DFT results

Crystal & System & Functional & Remark & Result \\
\hline
amorphous SiO$_2$ film surface with an areal OH density of 4.1/nm² & tetrakis(dimethylamido)titanium adsorbed, surface cell area 1.45 nm² & r2SCAN+rVV10 & one patch of a glass that a learned potential made; the slab has a lower form & nearest-neighbor distance from the molecule's N to surface H 1.61 Å; Bader charge of the adsorbate 0.18 e \\
In(OH)$_2$(H$_2$O)-AsH$_2$ + H$_2$O$_2$ reaction in water (In–As bond oxidation, cluster model of InAs) & 3 additional explicit water molecules, 1 M etchant, stepwise oxidation & r2SCAN-D4/SMD//B3LYP-D4 & this method missed its lab check; includes the metal's uptake of water; the metal may hold too few waters & Gibbs free energy of association of the separated reactants into the reactant complex at 25 °C -23.3 kJ/mol; Gibbs energy of the first transition state relative to the separated reactants (As-O forms, O-O breaks and 2 H transfers, 25 °C) 50.6 kJ/mol; Gibbs energy of the first intermediate relative to the separated reactants (with the bond whole and no new group other than water on the metal after the oxidant has split, 25 °C) -257.4 kJ/mol; relative Gibbs energy of TS2 (2 H transfers, 25 °C, separated reactants = 0) -258.2 kJ/mol; Gibbs energy of the second intermediate relative to the separated reactants (with the bond whole and no new group other than water on the metal after the oxidant has split, 25 °C) -272.0 kJ/mol; G(TS3, In-As breaking) − ΣG(isolated reactants) at 25 °C -242.7 kJ/mol \\